[HSE06] ZrNi2Si2 in P4/nmm, Hf_Zr defect, sublattice concentration 1/8 (remark: doubtful: it includes the strain energy of another functional's geometry): substitution energy = 0.39 eV
[PBEsol] Ca4Bi6O13 in Pm, K substituting for Ca, 1 in 8: substitution energy = 4.47 eV